{"compound": "ScZr7Co16In8", "space_group": "R3m", "method": "r2SCAN", "remark": "the magnetic order is undecided", "largest atomic moment [μB]": 2.07, "magnetisation [T]": 0.00, "size of the spin polarisation at Fermi level [%]": 0.0, "lead of parallel spins over the best other order [meV per magnetic atom]": -32}
{"compound": "NaLi2MoF6", "space_group": "R3, no. 146", "method": "r2SCAN", "remark": "the magnetic order is undecided", "largest atomic moment [μB]": 1.70, "magnetisation [T]": 0.30, "lead of parallel spins over the best other order [meV per magnetic atom]": 0.0}
{"compound": "Fe6Pd6Pt", "space_group": "R-3", "method": "PBE", "largest atomic moment [μB]": 2.99, "magnetisation [T]": 1.27, "size of the spin polarisation at Fermi level [%]": 65, "lead of parallel spins over the best other order [meV per magnetic atom]": 65}
{"compound": "CrP2O6", "space_group": "C2/c, no. 15", "method": "r2SCAN+U", "largest atomic moment [μB]": 3.11, "magnetisation [T]": 0.00, "lead of parallel spins over the best other order [meV per magnetic atom]": -13}
{"compound": "inverse spinel NiMn2O4", "space_group": "P4122, no. 91", "method": "HSE06", "largest atomic moment [μB]": 3.99, "magnetisation [T]": 0.95, "lead of parallel spins over the best other order [meV per magnetic atom]": -36, "measured": "NiMn2O4 (phase not stated): saturation moment per atom 0.25 μB (4.2 K, cation distribution parameter y = 0.93)"}
{"compound": "Ti2Sn", "space_group": "I4/mmm, no. 139", "method": "PBE", "largest atomic moment [μB]": 0.46, "magnetisation [T]": 0.00, "size of the spin polarisation at Fermi level [%]": 0.0, "lead of parallel spins over the best other order [meV per magnetic atom]": -6}
{"compound": "Ag4SrCu2O8", "space_group": "I4/mmm", "method": "r2SCAN", "remark": "the magnetic order is undecided", "largest atomic moment [μB]": 0.25, "magnetisation [T]": 0.05, "size of the spin polarisation at Fermi level [%]": 6, "lead of parallel spins over the best other order [meV per magnetic atom]": -2}
{"compound": "monoclinic β-LiFeO2", "method": "r2SCAN+U", "largest atomic moment [μB]": 3.90, "magnetisation [T]": 0.00, "lead of parallel spins over the best other order [meV per magnetic atom]": -114.2, "measured": "LiFeO2 (tetragonal, I41/amd): ordered moment 4.5 μB (for Fe, 77 K)"}
{"compound": "UCoB4", "space_group": "Pbam, no. 55", "method": "r2SCAN", "largest atomic moment [μB]": 1.52, "magnetisation [T]": 0.00, "size of the spin polarisation at Fermi level [%]": 0.0, "lead of parallel spins over the best other order [meV per magnetic atom]": -26}
{"compound": "ZnMnFe4O8", "space_group": "Cm, no. 8", "method": "r2SCAN+U", "remark": "the magnetic order is undecided", "largest atomic moment [μB]": 4.02, "magnetisation [T]": 1.15, "lead of parallel spins over the best other order [meV per magnetic atom]": -66, "measured": "Mn0.5Zn0.5Fe2O4 (alloy, Fd-3m): saturation magnetisation 0.25 T (ceramic)"}
{"compound": "CsTiCl4", "space_group": "Amm2, no. 38", "method": "r2SCAN+U+rVV10", "largest atomic moment [μB]": 0.81, "magnetisation [T]": 0.00, "lead of parallel spins over the best other order [meV per magnetic atom]": -19}
{"compound": "Ba2Sr3Mn5O15", "space_group": "P4/mmm", "method": "r2SCAN+U", "largest atomic moment [μB]": 2.55, "magnetisation [T]": 0.00, "lead of parallel spins over the best other order [meV per magnetic atom]": -31}
{"compound": "La2NiReO6", "space_group": "R-3", "method": "r2SCAN+U+rVV10", "remark": "the magnetic order is undecided", "largest atomic moment [μB]": 1.66, "magnetisation [T]": 0.09, "lead of parallel spins over the best other order [meV per magnetic atom]": -23}
{"compound": "K2Mn3Cd5P6", "space_group": "R3m, no. 160", "method": "r2SCAN+rVV10", "remark": "the magnetic order is undecided", "largest atomic moment [μB]": 4.10, "magnetisation [T]": 0.16, "lead of parallel spins over the best other order [meV per magnetic atom]": -316.6}
{"compound": "SrLaFe2O6", "space_group": "R-3", "method": "r2SCAN", "largest atomic moment [μB]": 3.72, "magnetisation [T]": 0.40, "lead of parallel spins over the best other order [meV per magnetic atom]": -84}
{"compound": "FeMoO4", "space_group": "Cmcm, no. 63", "method": "r2SCAN+U", "largest atomic moment [μB]": 3.42, "magnetisation [T]": 0.00, "lead of parallel spins over the best other order [meV per magnetic atom]": -7}
{"compound": "Co5O8", "space_group": "C2, no. 5", "method": "r2SCAN+U", "largest atomic moment [μB]": 2.45, "magnetisation [T]": 0.00, "lead of parallel spins over the best other order [meV per magnetic atom]": -7}
{"compound": "La2CoRuO6", "space_group": "R-3", "method": "r2SCAN+U", "remark": "the magnetic order is undecided", "largest atomic moment [μB]": 2.56, "magnetisation [T]": 0.00}
{"compound": "Ti4FeP", "space_group": "I422, no. 97", "method": "r2SCAN", "largest atomic moment [μB]": 1.74, "magnetisation [T]": 0.00, "size of the spin polarisation at Fermi level [%]": 0.0, "lead of parallel spins over the best other order [meV per magnetic atom]": -8}
{"compound": "LuCrB4", "space_group": "Pbam, no. 55", "method": "r2SCAN", "largest atomic moment [μB]": 1.52, "magnetisation [T]": 0.00, "size of the spin polarisation at Fermi level [%]": 0.0, "lead of parallel spins over the best other order [meV per magnetic atom]": -194}
{"compound": "Rb2RhF6", "space_group": "P-3m1, no. 164", "method": "r2SCAN", "largest atomic moment [μB]": 0.59, "magnetisation [T]": 0.00, "lead of parallel spins over the best other order [meV per magnetic atom]": -2}
{"compound": "Sr2VMoO6", "space_group": "Fm-3m", "method": "HSE06", "largest atomic moment [μB]": 1.42, "magnetisation [T]": 0.00, "lead of parallel spins over the best other order [meV per magnetic atom]": -39}
{"compound": "MnCuP", "space_group": "P4/nmm, no. 129", "method": "r2SCAN", "largest atomic moment [μB]": 3.64, "magnetisation [T]": 0.00, "lead of parallel spins over the best other order [meV per magnetic atom]": -381.3}
{"compound": "Li4CrN3", "space_group": "Ibca", "method": "r2SCAN", "largest atomic moment [μB]": 0.86, "magnetisation [T]": 0.16, "lead of parallel spins over the best other order [meV per magnetic atom]": 8}